Calculated properties

r2SCAN+rVV10 gives CsLuS2 in P63/mmc a Pugh ratio (K/G) of 1.62, a speed of sound (longitudinal) of 4.01 km/s, a speed of sound (transverse waves) of 2.33 km/s, a Debye-averaged speed of sound of 2.59 km/s, a θD of 256 K and an amorphous limit of the lattice thermal conductivity of 0.53 W/(m·K).
r2SCAN+rVV10 gives C₉H₁₂N₈ in P1̄, triclinic a ⟨q_Bader⟩(C) of 0.89 e, a ⟨q_Bader⟩(H) of 0.25 e and a ⟨q_Bader⟩(N) of -1.37 e.